Ca2IrInO6 (C2/m)
functional: DFT (LDA)
remark: doubtful: the cells may be in different spin or electronic states, so their differences needn't come from the stated change
electronic density of states near the Fermi level (within about 0.2 eV): 0.637 states/eV per atom

Ca2Pd3As (R-3m)
functional: DFT-HSE06
electronic density of states near the Fermi level (within about 0.2 eV): 0.374 states/eV per atom

Cu4Si (I4/m), -0.5% uniaxial strain along [110]
functional: DFT-r2SCAN
electronic density of states near the Fermi level (within about 0.2 eV): 0.246 states/eV per atom

full-Heusler NbNi2Sn
functional: rSCAN
electronic density of states near the Fermi level (within about 0.2 eV): 0.522 states/eV per atom
mean Fermi speed: 4.202 10⁵ m/s